First-principles data

Q: What does optB88-vdW//r2SCAN+rVV10 give for diethyl sulfide adsorbed on clean molybdenum (110) surface (1.12 nm² surface unit cell) (remark: not checked against measurements)?
A: The molecular adsorption energy (negative if bound) is -2.10 eV.

Q: What does r2SCAN+rVV10 give for tetrakis(dimethylamido)zirconium adsorbed on clean ruthenium (0001) surface (1.01 nm² surface unit cell) (remark: crowded by its periodic images)?
A: The molecular adsorption energy (negative if bound) is -4.11 eV.

Q: What does r2SCAN+rVV10 give for (cyclopentadienyl)tris(dimethylamido)hafnium adsorbed on a full inhibitor layer of bis(dimethylamino)dimethylsilane (bound by SiMe2(NMe2)2 → SiC4H12N* + C2H6N*; 1.3 per nm²) on clean tungsten (110) surface (1.48 nm² surface unit cell) (remark: not checked against measurements)?
A: The molecular adsorption energy (negative if bound) is -0.76 eV.

Task: estimate the optB88-vdW//r2SCAN+rVV10 result for tricarbonyl(2,3-dimethylbutadiene)ruthenium adsorbed on a full inhibitor layer of 3-hexyne (bound by hexyne → C6H9* + ½ H2; 2.7 per nm²) on bare Cu(111) (1.48 nm² cell) (remark: not checked against measurements).
Answer: molecular adsorption energy (negative if bound) -0.77 eV